When PbSb₂Te₄ (space group R3̄m) is calculated with HSE06, the calculated band gap is 0.78 eV.
When Ba₃Ce₂O₇ (space group I4/mmm) is calculated with r²SCAN, the shear modulus is 46 GPa and the Young's modulus is 121 GPa.
We ran r²SCAN on Ag24SeS7F8 (space group R3) and found that its density is 7.04 g/cm³, its energy above competing phases is -2 meV/atom and its cohesive energy is 3.04 eV/atom.
We ran HSE06 on BBeLiO₃ (space group P1̄) and found that its calculated band gap is 8.22 eV.
When CaIn2Bi (space group P4/mmm) is calculated with r2SCAN+rVV10, the density is 7.24 g/cm³, the energy above competing phases is 38 meV/atom, the cohesive energy is 2.97 eV/atom and the states at Fermi level is 0.38 per eV per atom.
When Mg₂Zn₁₁ (space group Pm3̄) is calculated with r²SCAN, the density is 6.46 g/cm³, the energy above competing phases is -7 meV/atom, the cohesive energy is 1.59 eV/atom and the states at Fermi level is 0.20 per eV per atom.
We ran r²SCAN on a (100)-oriented CNb₃Ni₃ surface (space group Fd3̄m) and found that its surface energy is 2.67 J/m2.
When CdKNaO₂ (space group C2/m) is calculated with HSE06, the calculated band gap is 2.51 eV.
When Al₃Co₅ (space group Cmmm) is calculated with PBEsol, the density is 7.04 g/cm³, the energy above competing phases is 71 meV/atom and the states at Fermi level is 1.21 per eV per atom.
We ran the study of adsorption in HSE06 (starting from r2SCAN's structures) on a (130)-oriented BeN₂Ti₄ surface (space group Cmcm) and found that its adsorption energy of Cl by HSE06 is -2.744 eV.
We ran r2SCAN+rVV10 on Cu2MnGeTe4 (space group I-42m) and found that its density is 5.79 g/cm³, its energy above competing phases is 26 meV/atom and its cohesive energy is 3.42 eV/atom.
We ran r²SCAN on ThCu3 (space group Pmmn) and found that its net moment is 0.00 μB/atom.
When β-Mg₂O₇V₂ is calculated with r²SCAN, the elongation of the equilibrium shape is 1.2, the flatness of the equilibrium shape is 1.17, the share of the equilibrium shape on its main form of face is 21 %, the mean surface energy of the equilibrium shape is 0.745 J/m², the formation energy of a 5 nm particle is -2.699 eV per atom and the sphericity of the equilibrium shape is 0.90.
We ran PBEsol on As₂CoZr₆ (space group P6̄2m) and found that its density is 7.44 g/cm³, its energy above competing phases is -20 meV/atom and its states at Fermi level is 0.89 per eV per atom.
When GaN₄Zr₆ (space group Cmcm) is calculated with PBEsol, the density is 7.26 g/cm³, the energy above competing phases is 30 meV/atom and the states at Fermi level is 0.40 per eV per atom.
When interstitial C in Ba4AlSi3 (space group Pmm2) is calculated with r²SCAN (remark: with the framework broken), the binding energy of one added C atom is -0.52 eV.